First-principles data

Formula; Case; Functional; Remark; Result
the reaction CHCCH* → CHC* + CH* on Ir(111); -; harmonic transition-state theory on RPBE//rev-vdW-DF2; -; "log10 of the forward rate constant in s⁻¹ at 200 °C 0.1; log10 of the forward rate constant in s⁻¹ at 300 °C 2.4; log10 of the forward rate constant in s⁻¹ at 400 °C 4.0; log10 of the reverse rate constant in s⁻¹ at 300 °C, per site at unit coverages 0.9"
decomposition of adsorbed COH to adsorbed OH and adsorbed atomic carbon on Si-terminated NbSi2(10-12); -; harmonic transition-state theory on rev-vdW-DF2; this method missed its lab check on barriers; "log10 of the forward rate constant in s⁻¹ at 200 °C 6.4; log10 of the forward rate constant in s⁻¹ at 300 °C 7.5; log10 of the forward rate constant in s⁻¹ at 400 °C 8.3; log10 of the reverse rate constant in s⁻¹ at 300 °C, per site at unit coverages -4.0"
decomposition of SiH3Cl* to SiH3* + Cl* over silicon-terminated C54 TiSi2(111) with additional preadsorbed silicon (8.8 atoms/nm²); cell cross-section 1.36 nm^2; harmonic transition-state theory on RPBE//rev-vdW-DF2; the reactant is unbound in this method, so this means little; "log10 of the forward rate constant in s⁻¹ at 200 °C 2.9; log10 of the forward rate constant in s⁻¹ at 300 °C 4.3; log10 of the forward rate constant in s⁻¹ at 400 °C 5.4"
decomposition SiCl2F* → SiCl2* + F* over MnP-structured RhSi (011), Si termination, axes b < a < c; -; harmonic transition-state theory on optB88-vdW//rev-vdW-DF2; the same calculation in rev-vdW-DF2 missed its lab check on barriers; "log10 of the forward rate constant in s⁻¹ at 200 °C 9.3; log10 of the forward rate constant in s⁻¹ at 300 °C 9.9; log10 of the forward rate constant in s⁻¹ at 400 °C 10.3; log10 of the reverse rate constant in s⁻¹ at 300 °C, per site at unit coverages 5.5"
surface reaction cyclo[CCH2CH2CHCHCH2CH2CH]* → cyclo[CCH2CH2CHCHCHCH2CH]* + H* on a θ-CuAl2(001) surface terminated by Al; -; harmonic transition-state theory on r2SCAN+rVV10//rev-vdW-DF2; the same calculation in rev-vdW-DF2 missed its lab check on barriers; "log10 of the forward rate constant in s⁻¹ at 200 °C 0.1; log10 of the forward rate constant in s⁻¹ at 300 °C 2.3; log10 of the forward rate constant in s⁻¹ at 400 °C 3.9; log10 of the reverse rate constant in s⁻¹ at 300 °C, per site at unit coverages 5.5"
CH3CO(a) → CH3(a) + CO(a) on the ruthenium (10-15) surface; -; harmonic transition-state theory on r2SCAN+rVV10//rev-vdW-DF2; the same calculation in rev-vdW-DF2 missed its lab check on barriers; "log10 of the forward rate constant in s⁻¹ at 200 °C 6.9; log10 of the forward rate constant in s⁻¹ at 300 °C 8.1; log10 of the forward rate constant in s⁻¹ at 400 °C 9.0; log10 of the reverse rate constant in s⁻¹ at 300 °C, per site at unit coverages -0.3"
CH(a) → C(a) + H(a) step on a NiSi2(111) slab with Si termination; -; harmonic transition-state theory on RPBE//rev-vdW-DF2; -; "log10 of the forward rate constant in s⁻¹ at 200 °C -3.6; log10 of the forward rate constant in s⁻¹ at 300 °C -0.6; log10 of the forward rate constant in s⁻¹ at 400 °C 1.5; log10 of the reverse rate constant in s⁻¹ at 300 °C, per site at unit coverages 6.9"
the reaction C2H4* + O* → CH2CH* + OH* on Mo(321); -; harmonic transition-state theory on rev-vdW-DF2; this method missed its lab check on barriers; "base-10 logarithm of the per-site forward rate constant in s⁻¹ at 200 °C and unit coverages 0.6; base-10 logarithm of the per-site forward rate constant in s⁻¹ at 300 °C and unit coverages 2.8; base-10 logarithm of the per-site forward rate constant in s⁻¹ at 400 °C and unit coverages 4.3; log10 of the reverse rate constant in s⁻¹ at 300 °C, per site at unit coverages 4.8"